With hybrid DFT (HSE06), we obtain for Sc<sub>3</sub>HfO [No. 8] an average volume per atom of 19.1 A^3/atom.

Calculations on an antimony substitutional on aluminum in NiAs-type AlP [No. 194] (1 in 18) with DFT (r2SCAN) yield an electronic DOS in a window of about ±0.4 eV centered on the Fermi energy of 0.099 states/eV per atom.

With hybrid DFT (HSE06), we obtain for InAl<sub>5</sub>P<sub>3</sub>Sb<sub>3</sub> [No. 156] a computed largest gap near E<sub>F</sub> of 0.271 eV and a computed E<sub>LUMO</sub> − E<sub>HOMO</sub> of 0.271 eV.

Calculations on CoIn<sub>5</sub> (1 0 0) [No. 140] (10.4 Å film) with WC (remark: doubtful: it includes the strain energy of another functional's geometry) yield an E<sub>surf</sub> of 0.72 J m⁻².

With DFT (r2SCAN), we obtain for Sc<sub>4</sub>AsS<sub>3</sub> (1 0 0) [No. 139] (7.8 Å film) (remark: doubtful) an electronic DOS in a window of about ±0.2 eV centered on the Fermi energy of 0.484 states/eV per atom.

Calculations on Au substituting for Ag (next to 3 Ga and 6 Sc) in ScAgGa [P31m] (1 in 9) with hybrid DFT (HSE06) yield a ΔE<sub>sub</sub> of -1.21 eV.

Calculations on a neutral antimony monovacancy in RbAlSbH [No. 160] (32-atom cell) with DFT (LDA) (remark: doubtful: the moment doesn't fit the electron count, so bands are partly filled on this k-mesh) yield a total magnetization of the cell of 0.559 μB and a largest local magnetic moment (spin contribution) of 0.031 μB.

Calculations on a bismuth substitutional on yttrium (site 1 of 2) in Y<sub>6</sub>SiS<sub>5</sub> [No. 12] (1 in 18) with HISS yield an electronic DOS in a window of about ±0.4 eV centered on the Fermi energy of 0.281 states/eV per atom.

With r²SCAN+D4, we obtain for a neutral zinc monovacancy in CuZnF<sub>5</sub> [No. 15] (28-atom cell) (remark: not the ground state) a computed largest gap near E<sub>F</sub> of 0.230 eV and a computed E<sub>LUMO</sub> − E<sub>HOMO</sub> of 0.000 eV.

Calculations on Ag<sub>4</sub>Cu [No. 129] with GAM yield an electronic DOS in a window of about ±0.2 eV centered on the Fermi energy of 0.279 states/eV per atom.

Calculations on a (001) thin film of Fe<sub>2</sub>PdNi<sub>6</sub> (about 7 Å thick (on the ordered crystal's own axes), with Mn for the outermost Ni) with PBEsol+DMFT yield a maximum dynamically screened moment of a d shell in the paramagnetic state of 4.013 μB and a maximum instantaneous local moment of a d shell of 4.084 μB.

Calculations on Au2SeCl2 [P-1] with DFT-PBEsol yield an average volume per atom of 23.6 A^3/atom.

With DFT (r2SCAN), we obtain for a scandium substitutional on yttrium (site 1 of 3) in Y<sub>5</sub>Ag [No. 123] (1 in 20) a lattice constant a of 3.569 Å, a lattice parameter c of 14.12 Å, an average distance from the dopant site to its 12 nearest neighbors of 3.552 Å and a ΔV<sub>atom</sub>/V<sub>atom</sub> of -1.121 %.

In the lab, AuCu3 (phase not stated) shows a formation enthalpy of -6.84 kcal/mol, or -0.0742 eV/atom (298.15 K). With DFT (r2SCAN), we obtain for AuCu3 [Pmmm] a heat of formation of -0.02 eV/atom.

With PET-OMAD-S (machine-learned potential), we obtain for a tungsten substitutional on silicon (next to 6 Co and 3 Ti) in TiCoSi [No. 157] (1 in 9) a ΔE<sub>sub</sub> of 3.13 eV.

Calculations on HfAuZn<sub>4</sub> [No. 191] with DFT (r2SCAN) yield an average volume per atom of 15.8 A^3/atom.

Calculations on an antimony substitutional on silicon (site 2 of 3) in SnSi<sub>5</sub>C<sub>6</sub> [No. 146] (5% Sb) with DFT (r2SCAN) yield a lattice constant a of 5.500 Å, a lattice parameter c of 15.67 Å, an average distance from the dopant site to its 4 nearest neighbors of 2.089 Å and a ΔV<sub>atom</sub>/V<sub>atom</sub> of 2.121 %.

With DFT (r2SCAN), we obtain for CoCu [R-3m] a heat of formation of 0.02 eV/atom.

With MGGAC, we obtain for Y<sub>2</sub>PdPtGa<sub>4</sub>Al<sub>8</sub> [No. 139] an electronic DOS in a window of about ±0.4 eV centered on the Fermi energy of 0.207 states/eV per atom.

With PET-OMat-S (machine-learned potential), we obtain for Y<sub>3</sub>Cu<sub>2</sub>In<sub>3</sub> (10-10) [No. 189] (19.4 Å film) an E<sub>surf</sub> of 1.15 J m⁻².

Calculations on a (110) thin film of PdAu<sub>8</sub> (about 12 Å thick ({100} on the underlying cubic axes), with Cu for the outermost Au) with hybrid DFT (HSE06) (remark: doubtful) yield an electronic DOS in a window of about ±0.2 eV centered on the Fermi energy of 0.175 states/eV per atom.

With DFT-PBEsol, we obtain for Li<sub>3</sub>UO<sub>4</sub> (1 0 0) [No. 139] (6.7 Å film) an E<sub>surf</sub> of 0.69 J m⁻².

Calculations on La<sub>4</sub>Te<sub>2</sub>SeS [No. 10] with HISS (remark: doubtful: the average over energy may be far from the value at the Fermi level itself, and can even change the other way) yield an electronic DOS in a window of about ±0.4 eV centered on the Fermi energy of 0.349 states/eV per atom.

With DFT (r2SCAN), we obtain for AlB2-type TaB<sub>2</sub> (11-20) (6.2 Å film) an electronic DOS in a window of about ±0.2 eV centered on the Fermi energy of 0.201 states/eV per atom.